We ran r2SCAN with a full core hole on an O atom (neighbours Ga at 1.83 Å (which has 4 O), Zn at 2.00 Å (4 O), In at 2.08 Å (5 O)) in low-density non-crystalline InGaZnO4 (mass density 4.75 g/cm³) (pristine, quenched model 1, 1 eV broadening, energies calibrated against the measured ZnO peak) (remark: not checked against measurements; a learned potential made the glass) and found that its peak cross-section of the O K-edge absorption (1st of 3 peaks) is 1.09 Mb, its peak cross-section of the O K-edge absorption (2nd of 3 peaks) is 0.59 Mb and its peak cross-section of the O K-edge absorption (3rd of 3 peaks) is 0.42 Mb.

We ran RPBE ΔSCF on r2SCAN+rVV10 geometries on a C atom (in C6H8Ru; bonded to 2 H and 2 C; one of 2 alike) of reacted (benzene)(1,3-cyclohexadiene)ruthenium (split into C6H8Ru (on Mo and O) and C6H6 (with no bond to the surface)) on O(2×1)/Mo(110) with threefold-hollow adsorption at θ_O = 0.5 (surface concentration Γ = 0.89 nm⁻²) (remark: its lab check passed, but had no case like this; other products may be lower) and found that its core-level C 1s binding energy (from the Fermi level, calibrated to one measured line) is 284.82 eV.

We ran r2SCAN+rVV10 on the band of the rock of CH3 bonded to N (mixed with the antisymmetric deformation of CH3 bonded to N; the highest in wavenumber of 3 such; 3 modes per cell) at the reacting site after the step Si-H* + Hf(NMe2)4 → Si-Hf(NMe2)3* + HNMe2 on Si0.5Ge0.5(100)-(2×1), with one H on each dimer atom (1.2 nm² cell) (remark: one random arrangement of the alloy; the product may have lower forms) and found that its share of the named motion in the band is 58 %.

We ran RPBE//rev-vdW-DF2 on the reaction O2* → 2 O* on Ni-terminated δ-Ni2Si(100) (axes b < a < c) (remark: not checked against measurements) and found that its reaction energy (each species adsorbed separately) is -3.47 eV.